Simulation summary

1. Ru(chd) adsorbed on Ru(10-11), chd: 1,3-cyclohexadiene: RPBE//rev-vdW-DF2 (remark: the same calculation in rev-vdW-DF2 missed its lab check) formation energy relative to Ru(s), CH4(g) and H2(g) 6.90 eV
2. adsorbed OH on Mo(110) with preadsorbed (CH3)3CN at 1.7 per nm², cell cross-section 1.75 nm^2: RPBE//rev-vdW-DF2 (remark: the same calculation in rev-vdW-DF2 missed its lab check on clean surfaces) formation energy referenced to gas-phase H2O and H2 -0.86 eV